* ZrO2:Sn (polar orthorhombic, Pca2_1) with Sn on 6.25% of cation sites and 1.56% of O sites vacant, the vacancies uncompensated, stress-free boundary conditions, one quasirandom Zr30Sn2O63 simulation cell, whole-cell polarization switching that swaps polar and spacer layers: HSE06 on r²SCAN+rVV10 geometries calculated band gap E_g (at the transition state) 3.58 eV
* Janus Te–W–S monolayer (H-WSTe) placed Te face down on single-layer MoSe2 with the AbA CbC stacking pattern, site letters run upward, cations lowercase and anions uppercase, layers constrained to equal in-plane lattice constants: rev-vdW-DF2 (remark: not checked against measurements) calculated band gap E_g 0.67 eV
* wurtzite AlN with Sc on 50% of the cation sites, (0001) film at -2% biaxial strain, one quasi-random Al24Sc24N48 cell: HSE06 on r²SCAN+rVV10 geometries (remark: this method missed its lab check) calculated band gap E_g (counting any defect levels) 4.40 eV
* perovskite-type SrTiO3 co-doped on the Ti sublattice with 1 Zn and 2 Ta per 4 formula units, most favorable arrangement found, P1 symmetry, no external stress: DFT-PBEsol (remark: not checked against measurements) calculated band gap E_g 1.37 eV
* Ca and Hf co-doped wurtzite AlN (16.7% and 16.7% of cation sites, respectively), relaxed lattice parameters and positions (zero stress), one Al32Ca8Hf8N48 SQS, no configurational averaging: DFT-HSE06 (remark: this method missed its lab check) calculated band gap E_g (counting any defect levels) 2.97 eV
* polar o-Hf0.5Zr0.5O2 with 6.25% of the cations replaced by Mg and 3.12% of the O sites left vacant as compensation, (111) film, 0% biaxial strain, one Hf15Zr15Mg2O62 SQS: HSE06 on r²SCAN+rVV10 geometries (remark: not checked against measurements) calculated band gap E_g (counting any defect levels) 5.37 eV
* Te-doped antipolar orthorhombic Pbca ZrO2 with 6.25% of the cation sites occupied by Te, relaxed lattice parameters and positions (zero stress), one Zr30Te2O64 SQS, no configurational averaging: HSE06 on r²SCAN+rVV10 geometries (remark: not checked against measurements) calculated band gap E_g (counting any defect levels) 4.21 eV
* boron-doped wurtzite AlN (25% of cation sites), relaxed lattice parameters and positions (zero stress), one Al36B12N48 SQS, no configurational averaging: DFT (LDA) (remark: the same calculation in HSE06 missed its lab check) calculated band gap E_g (counting any defect levels) 3.83 eV
* zinc blende AlN doped with 4.17% Y on the cation sites, relaxed lattice parameters and positions (zero stress), one Al46Y2N48 SQS, no configurational averaging: HSE06 on r²SCAN+rVV10 geometries (remark: this method missed its lab check) calculated band gap E_g (counting any defect levels) 4.36 eV
* lutetium-doped AlN, hexagonal BN-like polymorph with planarity enforced, 16.7% cation-site doping, Al40Lu8N48 SQS supercell, one configuration, coherent with wurtzite (0001) at +3% biaxial strain: HSE06 on r²SCAN+rVV10 geometries (remark: this method missed its lab check) calculated band gap E_g (counting any defect levels) 3.42 eV
* Ge-substituted Hf0.5Zr0.5O2 (monoclinic, P21/c) with a Ge cation fraction of 6.25%, in-plane lattice fixed to the polar phase's (111) plane at 0% biaxial strain, most stable orientation of this phase, one Hf15Zr15Ge2O64 special quasirandom structure: HSE06 on r²SCAN+rVV10 geometries (remark: not checked against measurements; the monoclinic phase is strongly distorted) calculated band gap E_g (counting any defect levels) 5.63 eV
* polar orthorhombic (Pca21) ZrO2 with S on 6.25% of the anion sites, stress-free, Zr32O60S4 cell: r²SCAN+rVV10 (remark: not checked against measurements) calculated band gap E_g (counting any defect levels) 2.71 eV